## near-interface H interstitial at Al$_2$O$_3$ on GaN(0001), Al$_2$O$_3$/GaN(000$\bar{1}$) (N face) interface 2, 5.1 Å into the GaN, 1 N bonded at q = +1, 3 Ga bonded at q = -1
HISS results
remark: one site in one model; the same calculation in HSE06 missed its lab check
+1/-1 trap level above the GaN valence band edge: 3.32 eV

## H_i near the SiO$_2$/GaN interface, both polar faces of GaN, SiO$_2$/GaN(000$\bar{1}$) (N face) interface 2, 4.8 Å into the GaN, 1 N bonded at q = +1, 3 Ga bonded at q = -1
TASK results
remark: one site in one model; a metastable level in HSE06; the same calculation in HSE06 missed its lab check
0/-1 trap level above the GaN valence band edge: 1.27 eV